Compound; Symmetry; Functional; Result; experiment
TaHfBa₂O₆; No. 123; MACE-MPA-0 (machine-learned potential); "elastic constant C44 67.89 GPa; Voigt-Reuss-Hill Poisson ratio ν_VRH 0.281"; -
GeSSe; No. 10; PBE+D3(BJ); "cell length a 5.879 angstrom; unit cell dimension b 3.507 angstrom; lattice constant c 6.074 angstrom; mass density 4.870 g cm⁻³; mean nearest-neighbour (NN) spacing 2.474 angstrom; cell angle beta (conventional cell) 90.57 degrees"; GeSSe (β): density 3.6 g/cm³ (after shock compression)